DFT results

2H-WS2 (P63/mmc), interstitial Pd | DD-RSH-CAM | distance between Pd and its nearest neighbor S in the 0 charge state 2.20 Å
molybdenite (MoS₂) (P6₃/mmc), Pdᵢ defect | DD-RSH-CAM (remark: this charge state isn't settled) | distance between Pd and its nearest neighbor S in the +1 charge state 2.21 Å